Crystal & Symmetry & Case & Theory & Remark & Result \\
\hline
ZnI2 on Mo(110) & - & - & optB88-vdW//rev-vdW-DF2 & the same calculation in rev-vdW-DF2 missed its lab check; a bond is so stretched that an adsorbate may be little more than its pieces; some starts fell apart, so it may be short-lived & adsorption energy, with more negative values meaning stronger binding -3.67 eV; E_f [reference phases: Zn(s), HI(g), H2(g)] -5.04 eV \\
isolated neutral P–P diatomic system & - & lowest-lying state found, unrestricted orbitals & scalar-relativistic Hartree-Fock & unlike r2SCAN's & difference between the numbers of majority- and minority-spin electrons at 0.4 Å 4 \\
Al5Mo & R-3c & site-exchange disorder, long-range order parameter S = 0.74, with 1 fully ordered and 0 fully disordered & GGA-PBEsol & - & shortest Mo–Mo distance 2.52 Å; shortest Mo–Al distance 2.57 Å; shortest Al–Al distance 2.59 Å \\
unsupported 5-cation-layer (111) slab cleaved from ferroelectric o-Hf0.5Zr0.5O2 (Pca21) & - & P ∥ c, alternating Hf/Zr planes, 1×2 cell, 1 OH⁻ (+ face) and 1 H⁺ (− face) adsorbed per 91 Å² & r²SCAN+rVV10 & not checked against measurements & average net cation charge from Bader analysis in cation layer 1, counted from the face with positive bound charge 2.64 e; average net cation charge from Bader analysis in cation layer 2, counted from the face with positive bound charge 2.67 e; average net cation charge from Bader analysis in cation layer 3, counted from the face with positive bound charge 2.68 e; average net cation charge from Bader analysis in cation layer 4, counted from the face with positive bound charge 2.68 e; average net cation charge from Bader analysis in cation layer 5, counted from the face with positive bound charge 2.65 e \\
bond cleavage in Al(CH3)3* yielding Al(CH3)2* and CH3* on the Al-terminated θ-CuAl2(001) facet with a pre-existing Cu adlayer of 21.9 atoms per nm² & - & 1.46 nm² surface supercell & RPBE//rev-vdW-DF2 & this method puts whole depositions too far uphill; the surface itself rearranges; the layer rearranges into a lower form than its reference; an adsorbed state may be short-lived; the layer has a lower arrangement that the search missed; the layer is metastable; the products may have a lower form, or attract & energy of reaction with all species adsorbed separately 0.78 eV \\
PH3 adsorbed on bare RuAl(110) & - & coverage 1.00 per nm², intact & RPBE & the same calculation in r2SCAN+rVV10 missed its lab check; at best metastable, as a reacted form is lower in r2SCAN+rVV10 & E_ad (negative values indicate attraction to the surface) -1.25 eV \\
low-density a-InGaZnO4 (ρ = 4.75 g/cm³) & - & Ga atom (bonded to 4 O; 3.51 Å from the defect) at an O vacancy (charge 0; the missing O was bonded to 2 In and 1 Zn; nearest metals Zn at 1.6 Å, In at 1.9 Å, In at 2.5 Å, Ga at 3.0 Å and Ga at 3.5 Å) & HSE06 on r²SCAN geometries & such values missed their lab check; a learned potential made the glass & C_Q(⁷¹Ga) -22.9 MHz \\
OH-terminated amorphous SiO2 (4.1 OH nm⁻²) & - & MoO2Cl2 adsorbed on a full inhibitor layer of pyridine (bound by pyridine → pyridine*; 2.1 per nm²), less one molecule per cell,, 1.45 nm² surface unit cell & transition-state theory on ωB97M-V//r²SCAN+rVV10 & not checked against measurements; one patch of a glass that a learned potential made; the slab has a lower form; with estimated vibrations & activation energy for molecular desorption from the Arrhenius equation at 400 °C 0.95 eV; log10 of the molecular desorption rate constant in s⁻¹ at 250 °C 8.1; log10 of the molecular desorption rate constant in s⁻¹ at 400 °C 10.2; log10 of the molecular desorption rate constant in s⁻¹ at 550 °C 11.5 \\
reaction Rh(MeCp)* + H* → Rh* + MeCpH* on Rh(211) & - & MeCpH: 1-methylcyclopentadiene & harmonic transition-state theory on optB88-vdW//rev-vdW-DF2 & the same calculation in rev-vdW-DF2 missed its lab check on barriers; the saddle is only one stage's, and another may be higher; the barrier may be too low, as DFT didn't follow the whole path; DFT didn't follow the whole path & log10 of the forward rate coefficient in s⁻¹ per surface site at 200 °C, for unit coverages of the reactants -3.8; log10 of the forward rate coefficient in s⁻¹ per surface site at 300 °C, for unit coverages of the reactants -1.1; log10 of the forward rate coefficient in s⁻¹ per surface site at 400 °C, for unit coverages of the reactants 0.9; log10 of the reverse rate coefficient in s⁻¹ per surface site at 300 °C, for unit coverages of the reacting species 2.8 \\
rhombohedral yttrium oxyfluoride & R-3m & substitutional Sn impurity at the Y site & r²SCAN & - & r_min(Sn–O), charge state q = +1 2.00 Å; displacement of Sn from the lattice site in charge state +1 0.15 Å \\
rhombohedral lanthanum aluminate & - & O vacancy, charge +2, atom: O with 2 Al at 1.77 to 1.89 Å and 4 La at 2.58 to 2.87 Å, 3.8 Å from the defect & r²SCAN ΔSCF & such values missed their lab check & O 1s BE shift vs. pristine crystal 0.67 eV; O 1s initial-state CLS vs. defect-free bulk 0.53 eV; final-state term of the O 1s CLS (referenced to the defect-free bulk) 0.14 eV \\
cubic dysprosium oxide & - & substitutional F impurity at the O site & DD-RSH-CAM & a lower state may be missing; this method missed its lab check on levels & emission linewidth at 300 K for hole capture by the 0 charge state 0.68 eV \\
P42/nmc-phase HfO2 whose cation sites are 3.12% Nb and whose anion sites are 1.56% N & - & zero pressure, one Hf31NbO63N SQS & GGA-PBEsol & not checked against measurements & minimum pseudocubic lattice parameter 5.044 Å; intermediate edge length of the pseudocubic cell 5.044 Å; longest edge of the pseudocubic cell 5.170 Å \\
an isolated pair of neutral Xe and Tl atoms & - & lowest electronic state found, relative to the separate atoms & scalar-relativistic r²SCAN & not checked against measurements & interatomic potential at 0.4 Å 9229.4 eV; interatomic potential at 0.45 Å 6486.4 eV; interatomic potential at 0.5 Å 4718.9 eV; interatomic potential at 0.6 Å 2653.1 eV; interatomic potential at 0.7 Å 1547.4 eV; interatomic potential at 0.8 Å 948.6 eV \\
O interstitial in amorphous In-Zn-O (In:Zn = 5:1) & - & per-site values, averaged & HSE & a learned potential made the glass; not checked against measurements, and a related check on crystals missed & transition level ε(2−/0) measured from the VBM 1.46 eV \\
monoclinic (P21/c) Hf0.5Zr0.5O2 where Gd and Ce occupy 12.5% and 6.25% of the cation sites and compensating vacancies occupy 3.12% of the O sites & - & zero pressure, one Hf13Zr13Gd4Ce2O62 SQS & HSE & - & ε_r^S (static, mean) 19.2; lowest principal static κ at fixed strain 17.2; intermediate principal low-frequency dielectric constant at constant strain, ionic plus electronic 19.5; ε_max^S (static, largest principal value) 20.9 \\
hydroxylated monoclinic HfO2 (001) surface with 7.6 bridging OH/nm², after uptake of 3.8 HCl/nm² & - & removal of one surface atom as H2O(g), surface unit cell of 1.05 nm² & r²SCAN+rVV10 & not checked against measurements; an upper bound & removal energy at the easiest site found, with any ligands taken from the surface 1.73 eV \\
fragmentation of adsorbed MoO(OH)Cl2 into MoOCl2 and OH adspecies on Si-terminated Mo5Si3(110) & - & - & harmonic transition-state theory on rev-vdW-DF2 & this method missed its lab check on barriers; the barrier may be far too high, as the path may not begin at the reactant's lowest pose; no saddle, as the path falls straight to the products & log10 of the reverse rate coefficient in s⁻¹ per surface site at 300 °C, for unit coverages of the reacting species 7.6 \\
Pca2₁ ZrO2 with 6.25% Sc on cation sites, compensated by vacancies on 1.56% of O sites & - & biaxially strained (-2%) (001) film, one Zr30Sc2O63 special quasi-random supercell, monodomain state, direction 1 the long axis and direction 3 the polar axis, with P measured from fluorite & r²SCAN+rVV10 & not checked against measurements; functionals disagree widely & 33 component of the piezoelectric stress tensor e -0.76 C m⁻² \\
the aqueous cleavage of the Si-O bond of Si(OSiH3)2(OH)-OSiH3 (a cluster model of SiO2) by HF with H3O⁺ & - & 3 further explicit waters, etchant at 1 mol/L, its parts already together, associative path & LC-ωPBE-D3(BJ)/SMD//B3LYP-D4 & this method missed its lab check & Gibbs energy change ΔG for forming the prereaction complex from the separated reactants at 25 °C 25.7 kJ mol⁻¹; activation free energy ΔG‡ from the isolated reactants to TS1 at 25 °C (H transfer with formation of the Si-F bond) 73.8 kJ mol⁻¹; G(first intermediate, adduct) − G(separated reactants) at 25 °C 53.8 kJ mol⁻¹; ΔG of TS2 vs. separated reactants (H transfer, 25 °C) 53.5 kJ mol⁻¹; Gibbs energy ΔG of the 2nd intermediate (addition complex) relative to the infinitely separated reactants at 25 °C 41.9 kJ mol⁻¹; product-complex free energy at 25 °C, referenced to the free reactants 24.4 kJ mol⁻¹ \\
wurtzite AlN with Zr on 6.25% of the cation sites and compensating vacancies on 2.08% of the cation sites & - & (0001) film at +3% biaxial strain, one quasi-random Al44Zr3N48 cell & DFT-LDA & the same calculation in r2SCAN+rVV10 missed its lab check & square of the thickness-mode electromechanical coupling factor k_t 26.8 % \\
gaseous AsHMe⁻ & - & singlet, anion of: hydrido(methyl)arsenic & ωB97X-D3(BJ) & - & q_Hirshfeld(As) -0.63 e; Hirshfeld net atomic charge of the lone H substituent at the central As -0.11 e; sum of Hirshfeld atomic charges over the CH3 ligand -0.27 e \\
SiF2* → SiF* + F* on Ir(111) & - & - & r²SCAN+rVV10//rev-vdW-DF2 & the same calculation in rev-vdW-DF2 missed its lab check & E_a from the adsorbed reactant 1.32 eV; saddle-point energy with respect to the gaseous reactant -2.48 eV \\
the aqueous cleavage of the Si-C bond of Si(CH2SiH3)2F-CH2SiH3 (a cluster model of SiC or SiCO) by water & - & 3 further explicit waters, in pure water, associative path & ωB97M-V/C-PCM//B3LYP-D4 & this method missed its lab check; the change with temperature is unreliable & log10(k_Eyring/s⁻¹) per bond at 80 °C in pure water -16.8; log10(k_Eyring/s⁻¹) per bond at 160 °C in pure water -12.9 \\
titanium & P63/mmc & Co interstitial migration & r²SCAN & this method missed its lab check; a lower path may be missing & E_saddle,max − E_sub 0.98 eV \\
CsCl-type nickel monoaluminide & - & substitutional S impurity at the Ni site & RPBE & not checked against measurements & elastic dipole P, with P_ij = P δ_ij (positive for expansion of the host) 6.8 eV \\
zinc-blende AlP & F-43m & interstitial Si, in the growth that favours it most, with chemical potentials relative to the elements of 0 eV for Si & r²SCAN with HSE06 band edges & a lower state may be missing; the guest may have taken a host atom's site; an unsure finite-size correction; not checked against measurements & E_form at the VBM (q = +4) 0.41 eV \\
gaseous SnCl3(OiPr)⁺ & - & doublet, cation of: trichloro(isopropoxo)tin & ωB97X-D3(BJ) & the ion is at best metastable & minimum center–ligand bond length r(Sn–Cl) 2.237 Å; longest Sn(center)–Cl(ligand) distance 2.253 Å; distance between the tin and oxygen atoms 2.095 Å; narrowest Cl–Sn–Cl angle 116 °; widest Cl–Sn–Cl angle 117 °; Cl-Sn-O bond angle (min.) 100 ° \\
ruthenium monosilicide & Pm-3m & bound C–vacancy pair, with the vacancy on the Ru site,, C with 2 Si and 3 Ru neighbors, incl. vacancy formation, μ_C from CH4 with H2 released, μ_Ru from pure Ru & r²SCAN & not checked against measurements & E_sol (no ZPE) 5.84 eV; zero-point-corrected energy of solution ΔE_sol 5.30 eV \\
carbon & Fd-3m & substitutional Be atom, lowest-energy configuration for each charge state & HSE & - & transition level ε(2−/−) measured from the VBM 2.26 eV; dε(-1/-2)/dP, referenced to the VBM 0 meV/GPa; linear pressure coefficient of E_CBM − ε(-1/-2) 6 meV/GPa \\
O(2×2)/Ru(0001) surface with hcp-site O at 1/4 ML coverage & - & F atom (bonded to W, and to Ru of the surface; one of 2 alike) of intact adsorbed WF6, adsorbate coverage of 0.99 per nm² & r²SCAN on r²SCAN+rVV10 geometries & partly dissociated, with a bond stretched by over 18%; a bond of the surface opens & Bader atomic charge q(F) in the electronic ground state -0.66 e; F Bader charge (core-hole state, incl. hole charge) -0.02 e; Bader electrons gained by the adsorbate upon core-hole creation (overestimates the charge transfer) 0.45 \\
bare TiN(100) versus amorphous SiO2 with 4.1 OH per nm² & - & initial uptake of bis(cyclopentadienyl)ruthenium after the inhibitor trimethoxy(propyl)silane (100 Pa; a layer with a one-molecule gap in each cell wherever it stays), precursor at 10 Pa & transition-state theory on optB88-vdW//r²SCAN+rVV10 (no better than guessing on published processes) & r2SCAN+rVV10 missed its lab check on sticking probabilities; first steps on ideal surfaces, not a film's selectivity; one patch of a glass that a learned potential made; the limits are for a further step that takes 1 s or no time; the slab has a lower form; this approach missed its lab check on selectivity; uptake on TiN(100) may be too high & lower bound on log10 of the TiN(100):SiO2 uptake-rate ratio at 250 °C 9.6; lower bound on log10 of the TiN(100):SiO2 uptake-rate ratio at 350 °C 8.3; upper limit of log10 of the uptake rate on TiN(100) over that on SiO2 at 250 °C 13.2; upper limit of log10 of the uptake rate on TiN(100) over that on SiO2 at 350 °C 11.3 \\